Relaxed structures from a DFT study of interstitial H at the perfect screw dislocation in BN (F-43m)

They can include metastable forms and reference structures, such as a clean host or a free molecule. Learned potentials proposed many of the starting structures, and made any amorphous part.

The defect in the dipole's cell (B288HN288, charge +1), relaxed in r2SCAN:
577
Lattice="13.5706 -12.5353 1.2763 13.1723 12.5353 -1.2763 0 0 10.2107" pbc="T T T"
N 7.884 5.992 -0.602
B 9.375 6.495 -0.476
N 9.375 8.048 -0.453
N 10.877 3.887 -0.352
N 16.781 6.03 -0.357
B 18.262 6.557 -0.434
N 15.314 3.933 -0.273
B 12.35 4.421 -0.31
B 16.78 4.475 -0.329
N 12.344 5.986 -0.334
B 13.817 6.522 -0.31
N 13.811 8.086 -0.285
B 10.853 8.575 -0.339
B 15.282 8.623 -0.278
N 10.847 10.137 -0.253
N 13.872 1.825 -0.154
B 15.323 2.371 -0.191
N 15.263 10.189 -0.2
B 12.308 10.68 -0.171
N 12.476 -0.29 0.033
N 16.87 -0.231 0.028
B 9.506 0.192 0.01
B 25.101 0.231 0.004
B 2.743 0.284 0.022
B 13.913 0.257 -0.015
B 16.922 -1.806 0.197
N 8.153 -0.388 0.245
B 7.049 0.385 0.244
N 2.708 1.851 0.167
N 11.05 -2.401 0.252
B 4.16 2.396 0.251
N 4.161 3.951 0.341
B 19.947 -3.91 0.518
N 19.953 -2.338 0.475
B 8.085 -1.861 0.48
N 7.13 1.862 0.507
B 22.035 2.338 0.459
N 22.013 3.892 0.504
B 5.639 4.472 0.46
B 7.131 6.527 0.608
N 20.505 1.861 0.732
B 6.576 -3.9 0.764
N 6.573 -2.339 0.813
B 21.458 -1.893 0.794
B 8.649 2.328 0.794
N 8.64 3.892 0.765
B 19.005 4.478 0.815
N 10.12 5.971 0.846
N 19.012 6.025 0.794
N 5.087 -4.42 0.863
N 17.528 3.954 0.935
B 10.127 4.409 0.866
B 11.599 6.499 0.921
B 16.035 6.547 0.941
N 11.595 8.061 0.949
B 20.394 0.411 0.954
B 17.521 2.405 1.022
N 13.099 3.907 0.999
B 14.566 4.447 0.993
N 14.562 6.01 0.966
N 16.03 8.109 0.965
B 13.066 8.599 1.003
B 3.552 -1.807 1.082
N 21.535 -0.383 1.086
N 11.66 1.798 1.08
N 16.077 1.854 1.11
B 13.115 2.341 1.08
N 13.052 10.164 1.083
B 14.511 10.706 1.12
N 25.849 -0.287 1.242
B 22.936 0.213 1.241
N 10.291 -0.321 1.343
N 14.674 -0.26 1.303
N 3.497 -0.235 1.252
N 19.089 -0.201 1.306
B 11.716 0.224 1.267
B 0.55 0.257 1.29
B 4.923 0.321 1.333
B 16.109 0.289 1.255
B 14.709 -1.829 1.435
N 11.865 -10.734 1.467
B 13.325 -10.192 1.469
B 13.268 -3.936 1.55
N 13.256 -2.373 1.471
B 10.3 -1.88 1.525
N 4.907 1.877 1.525
N 13.304 -8.627 1.551
B 14.774 -8.089 1.559
N 14.767 -6.526 1.587
B 11.803 -6.033 1.63
B 16.24 -5.992 1.612
N 11.799 -4.475 1.603
N 16.235 -4.426 1.591
B 17.71 -3.901 1.634
N 17.697 -2.324 1.556
B 19.16 -1.803 1.589
N 22.808 1.778 1.582
B 10.333 -8.12 1.681
N 10.323 -6.564 1.704
N 8.838 -2.422 1.701
B 6.367 2.407 1.709
N 19.213 -6.511 1.76
B 8.83 -3.952 1.772
N 6.388 3.943 1.785
B 7.33 -6 1.947
N 20.703 -4.45 1.878
B 21.258 4.437 1.87
N 7.331 -4.447 1.955
N 19.761 3.936 2.04
B 7.885 4.434 1.955
N 7.884 5.991 1.952
B 22.202 -3.967 2.058
N 22.208 -2.43 2.132
B 19.725 2.408 2.121
B 9.375 6.494 2.078
B 18.262 6.556 2.118
N 9.374 8.047 2.101
B 4.336 -3.897 2.199
B 5.788 -1.796 2.248
N 9.427 1.777 2.228
N 10.877 3.887 2.201
B 12.35 4.421 2.243
B 16.78 4.474 2.224
N 12.343 5.985 2.219
N 16.782 6.029 2.195
B 13.817 6.522 2.243
B 10.853 8.575 2.215
N 4.317 -2.327 2.28
B 23.68 -1.886 2.303
H 21.46 -0.345 2.303
N 18.277 1.879 2.304
B 10.894 2.315 2.281
N 15.314 3.933 2.28
N 13.811 8.086 2.268
B 15.282 8.623 2.274
N 10.846 10.136 2.3
N 13.873 1.825 2.398
B 15.323 2.371 2.363
N 15.263 10.189 2.353
B 12.307 10.679 2.383
N 1.3 -0.261 2.528
N 23.672 -0.314 2.482
N 5.697 -0.208 2.533
B 13.914 0.256 2.538
B 18.292 0.335 2.496
N 12.476 -0.29 2.585
N 16.878 -0.232 2.582
B 9.506 0.192 2.563
B 25.104 0.229 2.561
B 2.743 0.284 2.575
N 14.076 -10.71 2.705
B 15.532 -10.167 2.742
B 12.503 -1.857 2.723
N 2.708 1.851 2.72
B 11.108 -10.21 2.816
N 15.518 -8.604 2.825
N 14.016 -4.45 2.838
B 15.484 -3.913 2.833
N 11.049 -2.401 2.805
N 15.469 -2.345 2.755
B 16.925 -1.807 2.752
N 8.153 -0.388 2.797
B 7.049 0.385 2.797
B 4.16 2.396 2.804
N 11.081 -8.647 2.9
B 12.558 -8.111 2.86
B 16.987 -8.067 2.881
N 12.548 -6.55 2.885
N 16.985 -6.508 2.912
B 14.022 -6.013 2.862
B 11.053 -3.957 2.891
N 4.161 3.951 2.894
B 9.576 -6.035 3.027
B 18.464 -5.986 2.989
N 9.576 -4.488 3.005
N 18.461 -4.423 2.97
N 19.949 -2.345 3.034
B 8.085 -1.861 3.032
B 22.028 2.334 3.028
B 5.638 4.472 3.013
B 19.945 -3.915 3.073
N 7.13 1.862 3.06
N 22.012 3.887 3.058
N 8.084 -6.546 3.153
B 7.13 6.527 3.161
B 6.576 -3.901 3.316
N 20.503 1.844 3.313
B 8.649 2.328 3.347
N 8.64 3.892 3.318
N 19.012 6.024 3.345
N 5.087 -4.421 3.416
N 6.573 -2.339 3.365
B 21.459 -1.92 3.374
B 10.127 4.409 3.42
B 19.004 4.477 3.369
N 10.12 5.971 3.399
N 21.525 -0.397 3.53
N 17.528 3.953 3.488
B 14.566 4.447 3.546
N 14.562 6.01 3.518
B 11.599 6.5 3.474
B 16.035 6.547 3.494
N 11.594 8.062 3.502
N 16.03 8.108 3.517
B 3.551 -1.807 3.635
N 11.66 1.798 3.633
B 13.115 2.34 3.633
B 17.52 2.403 3.581
N 13.099 3.907 3.551
B 13.066 8.599 3.556
N 13.051 10.164 3.636
B 20.39 0.403 3.663
N 16.076 1.853 3.662
B 14.51 10.706 3.673
N 25.848 -0.288 3.797
N 3.497 -0.235 3.805
B 11.716 0.224 3.819
B 22.908 0.205 3.821
B 0.549 0.257 3.845
B 16.108 0.287 3.809
N 10.291 -0.321 3.895
N 14.672 -0.261 3.854
N 19.073 -0.209 3.886
B 4.923 0.321 3.885
N 11.865 -10.735 4.02
B 13.326 -10.192 4.022
N 13.255 -2.373 4.023
B 14.708 -1.83 3.987
N 13.304 -8.628 4.104
B 14.774 -8.089 4.111
N 14.766 -6.527 4.139
N 16.234 -4.428 4.143
B 13.267 -3.937 4.102
N 17.692 -2.327 4.11
B 10.299 -1.881 4.078
N 22.803 1.772 4.141
N 4.907 1.877 4.078
B 10.332 -8.122 4.235
B 11.803 -6.034 4.183
B 16.239 -5.992 4.165
N 11.798 -4.476 4.156
B 17.707 -3.902 4.188
B 19.158 -1.81 4.157
N 10.322 -6.566 4.257
N 19.212 -6.511 4.313
B 8.83 -3.953 4.324
N 8.838 -2.422 4.253
B 6.367 2.407 4.262
N 6.388 3.943 4.337
N 20.701 -4.45 4.432
B 21.255 4.44 4.426
B 7.33 -6.001 4.498
N 7.331 -4.448 4.507
B 7.885 4.435 4.508
N 7.884 5.992 4.504
B 22.2 -3.965 4.615
N 19.756 3.943 4.594
B 9.374 6.497 4.631
N 22.202 -2.423 4.684
B 19.719 2.42 4.687
N 16.781 6.03 4.747
B 18.262 6.556 4.671
N 9.373 8.051 4.654
B 4.336 -3.897 4.752
N 4.317 -2.328 4.832
B 5.788 -1.796 4.801
N 9.427 1.777 4.781
B 10.894 2.315 4.834
N 10.877 3.887 4.753
N 15.314 3.933 4.832
B 12.35 4.421 4.796
B 16.78 4.474 4.777
N 12.344 5.986 4.771
B 13.817 6.522 4.795
N 13.811 8.086 4.821
B 10.851 8.578 4.767
B 15.282 8.623 4.827
B 23.674 -1.882 4.857
N 18.27 1.881 4.86
B 15.322 2.37 4.916
N 10.843 10.138 4.853
N 15.263 10.189 4.906
B 12.303 10.68 4.935
N 23.659 -0.319 5.035
N 13.872 1.825 4.951
N 1.299 -0.261 5.081
N 12.475 -0.29 5.137
N 5.697 -0.208 5.086
N 16.863 -0.234 5.135
B 9.506 0.192 5.115
B 25.095 0.228 5.114
B 2.742 0.284 5.128
B 13.912 0.256 5.09
B 18.275 0.326 5.067
N 14.075 -10.711 5.258
B 15.532 -10.168 5.295
N 15.465 -2.347 5.308
B 12.502 -1.857 5.275
B 16.918 -1.809 5.304
N 8.153 -0.388 5.35
B 7.049 0.385 5.349
N 2.708 1.851 5.273
B 11.104 -10.214 5.371
N 15.518 -8.604 5.378
B 12.557 -8.113 5.413
B 16.987 -8.067 5.434
N 12.547 -6.551 5.438
B 14.021 -6.014 5.415
N 14.014 -4.451 5.39
B 11.053 -3.957 5.443
B 15.482 -3.914 5.386
N 11.049 -2.402 5.357
B 4.16 2.396 5.357
N 4.161 3.952 5.447
N 11.078 -8.65 5.453
N 16.985 -6.507 5.464
B 18.464 -5.985 5.542
N 18.46 -4.421 5.523
B 9.576 -6.035 5.58
N 9.576 -4.488 5.557
B 19.945 -3.909 5.625
N 19.941 -2.338 5.577
B 8.085 -1.861 5.585
N 7.13 1.862 5.613
B 22.016 2.341 5.59
N 22.011 3.893 5.612
B 5.639 4.473 5.566
N 8.083 -6.545 5.705
B 7.13 6.53 5.713
B 6.576 -3.901 5.869
N 6.573 -2.339 5.918
B 21.448 -1.863 5.906
N 20.494 1.87 5.874
B 8.649 2.328 5.899
N 8.64 3.892 5.871
B 19.002 4.482 5.924
N 19.011 6.027 5.898
N 5.087 -4.421 5.968
N 17.526 3.956 6.041
B 10.127 4.41 5.972
N 10.12 5.972 5.951
B 11.599 6.5 6.026
B 16.035 6.547 6.047
N 21.512 -0.378 6.11
B 20.404 0.395 6.144
B 17.518 2.405 6.133
N 13.099 3.907 6.104
B 14.566 4.447 6.098
N 14.562 6.01 6.071
N 11.594 8.063 6.054
N 16.03 8.109 6.069
B 13.066 8.599 6.108
B 3.551 -1.807 6.188
N 11.659 1.798 6.185
N 16.073 1.854 6.215
B 13.115 2.341 6.185
N 13.05 10.164 6.188
B 14.51 10.706 6.225
N 25.843 -0.288 6.35
N 10.291 -0.321 6.448
N 14.668 -0.261 6.408
N 3.497 -0.235 6.358
N 19.061 -0.203 6.412
B 11.716 0.224 6.371
B 22.876 0.203 6.366
B 0.546 0.257 6.397
B 4.923 0.321 6.438
B 16.102 0.287 6.361
B 14.706 -1.83 6.54
N 11.861 -10.737 6.574
B 13.323 -10.193 6.576
N 13.253 -2.373 6.576
B 10.299 -1.88 6.63
N 4.907 1.878 6.631
N 13.303 -8.629 6.657
B 14.773 -8.09 6.664
N 14.766 -6.527 6.692
B 11.802 -6.034 6.735
B 16.239 -5.992 6.718
N 11.798 -4.476 6.709
N 16.233 -4.428 6.696
B 13.267 -3.937 6.655
B 17.706 -3.9 6.739
N 17.688 -2.326 6.66
B 19.151 -1.796 6.694
N 22.796 1.78 6.699
B 10.33 -8.121 6.788
N 10.322 -6.565 6.81
N 8.838 -2.422 6.806
B 6.367 2.408 6.815
N 19.213 -6.509 6.866
B 8.83 -3.952 6.877
N 6.389 3.944 6.89
N 20.701 -4.444 6.983
B 21.254 4.445 6.979
B 7.329 -5.999 7.052
N 7.331 -4.447 7.059
N 19.755 3.95 7.148
B 7.885 4.436 7.06
N 7.884 5.993 7.056
B 22.197 -3.952 7.164
N 22.201 -2.41 7.235
B 19.726 2.421 7.224
B 9.374 6.498 7.182
B 18.261 6.558 7.224
N 9.373 8.053 7.205
B 4.336 -3.896 7.304
N 9.427 1.777 7.334
N 10.877 3.887 7.306
B 12.35 4.421 7.348
B 16.779 4.475 7.33
N 12.344 5.986 7.324
N 16.781 6.031 7.3
B 13.817 6.523 7.348
B 10.851 8.579 7.319
N 4.317 -2.327 7.385
B 23.667 -1.876 7.409
B 5.788 -1.796 7.353
N 18.27 1.884 7.409
B 10.894 2.316 7.386
N 15.313 3.934 7.385
N 13.811 8.086 7.373
B 15.282 8.623 7.379
N 10.845 10.14 7.405
N 13.871 1.825 7.504
B 15.321 2.371 7.468
N 15.263 10.189 7.458
B 12.304 10.681 7.487
N 1.298 -0.261 7.633
N 23.65 -0.314 7.589
N 5.697 -0.208 7.638
B 13.911 0.256 7.643
B 18.28 0.33 7.603
N 12.475 -0.29 7.69
N 16.863 -0.232 7.685
B 9.506 0.192 7.668
B 25.088 0.229 7.666
B 2.742 0.284 7.68
N 14.074 -10.711 7.811
B 15.531 -10.168 7.847
B 12.502 -1.857 7.829
N 2.708 1.851 7.825
B 11.098 -10.214 7.924
N 15.518 -8.604 7.931
N 14.014 -4.451 7.943
B 15.482 -3.914 7.938
N 11.049 -2.401 7.91
N 15.464 -2.346 7.86
B 16.917 -1.806 7.854
N 8.153 -0.388 7.903
B 7.049 0.385 7.902
B 4.16 2.396 7.909
N 11.078 -8.648 8.006
B 12.556 -8.112 7.965
B 16.987 -8.067 7.987
N 12.547 -6.551 7.991
N 16.985 -6.507 8.017
B 14.021 -6.014 7.968
B 11.053 -3.956 7.996
N 4.161 3.952 7.999
B 9.576 -6.033 8.132
B 18.464 -5.984 8.094
N 9.576 -4.487 8.11
N 18.461 -4.42 8.075
N 19.943 -2.334 8.129
B 8.085 -1.861 8.137
B 22.02 2.34 8.133
B 5.639 4.473 8.118
B 19.945 -3.905 8.175
N 7.13 1.862 8.165
N 22.011 3.895 8.164
N 8.083 -6.541 8.259
B 7.131 6.53 8.265
B 6.576 -3.9 8.422
N 20.496 1.871 8.417
N 8.64 3.892 8.423
N 5.087 -4.42 8.521
N 6.573 -2.338 8.471
B 21.447 -1.86 8.46
B 8.649 2.329 8.452
B 10.127 4.409 8.524
B 19.003 4.484 8.473
N 10.12 5.972 8.503
N 19.01 6.03 8.451
N 17.526 3.957 8.593
N 14.562 6.01 8.624
B 11.599 6.5 8.579
B 16.035 6.547 8.599
N 11.595 8.062 8.606
N 16.03 8.109 8.622
B 3.551 -1.807 8.74
N 21.513 -0.377 8.718
B 20.407 0.4 8.684
N 11.66 1.798 8.738
B 13.115 2.341 8.738
B 17.519 2.407 8.68
N 13.099 3.907 8.657
B 14.566 4.448 8.651
B 13.066 8.599 8.661
N 13.051 10.164 8.74
N 16.074 1.855 8.767
B 14.51 10.706 8.777
N 25.845 -0.287 8.9
N 3.497 -0.235 8.91
B 11.716 0.224 8.925
B 22.879 0.204 8.92
B 0.548 0.257 8.948
B 16.104 0.289 8.911
N 10.291 -0.321 9.001
N 14.67 -0.26 8.961
N 19.061 -0.2 8.955
B 4.923 0.321 8.99
N 11.859 -10.735 9.126
B 13.322 -10.193 9.128
N 13.254 -2.373 9.129
B 14.707 -1.829 9.092
N 13.303 -8.628 9.209
B 14.773 -8.09 9.217
N 14.766 -6.527 9.245
N 16.234 -4.427 9.249
B 13.267 -3.936 9.208
N 17.69 -2.325 9.212
B 10.3 -1.88 9.184
B 19.149 -1.793 9.237
N 22.799 1.784 9.25
N 4.907 1.877 9.183
B 10.331 -8.12 9.34
B 11.803 -6.033 9.288
B 16.24 -5.992 9.27
N 11.799 -4.475 9.261
B 17.708 -3.9 9.291
N 10.322 -6.564 9.362
N 19.213 -6.509 9.418
B 8.831 -3.951 9.429
N 8.838 -2.421 9.358
B 6.367 2.407 9.367
N 6.388 3.943 9.442
N 20.703 -4.446 9.535
B 21.256 4.445 9.528
B 7.329 -5.997 9.605
N 7.331 -4.446 9.613
B 7.885 4.435 9.612
B 22.2 -3.959 9.715
N 19.756 3.951 9.698
N 22.208 -2.417 9.789
B 19.728 2.427 9.76
B 4.336 -3.896 9.857
N 4.317 -2.327 9.938
B 5.788 -1.796 9.906
N 9.427 1.777 9.886
B 10.894 2.316 9.939
B 23.675 -1.881 9.96
N 18.273 1.885 9.959
N 23.664 -0.311 10.141
B 18.278 0.338 10.139
N 1.299 -0.261 10.185
N 5.697 -0.208 10.191
N 14.075 -10.71 10.363
B 15.531 -10.167 10.4
N 15.468 -2.345 10.414
B 12.503 -1.856 10.382
B 11.102 -10.212 10.475
N 15.518 -8.604 10.483
B 12.557 -8.111 10.517
B 16.987 -8.067 10.539
N 12.548 -6.55 10.543
B 14.022 -6.013 10.52
N 14.016 -4.45 10.496
B 11.053 -3.956 10.549
B 15.484 -3.913 10.491
N 11.079 -8.647 10.558
N 16.985 -6.507 10.57
B 18.465 -5.985 10.647
N 18.462 -4.42 10.628
B 9.576 -6.033 10.685
N 9.577 -4.486 10.663
N 8.084 -6.541 10.811
